Computed values

When a Cl atom (in AlCl; bonded to Al) of reacted AlCl (turned into AlClHO (with OH from the slab, on O and Si)) on α-cristobalite SiO₂(101) with 4.9 Q³ silanols/nm² (0.61 nm⁻² coverage) is calculated with HSE06 ΔSCF on r2SCAN+rVV10 geometries (remark: its lab check passed, but had no case like this; other products may be lower), the BE(Cl 2p3/2) relative to E_vac of the surface prior to adsorption (single-line experimental calibration) is 204.67 eV.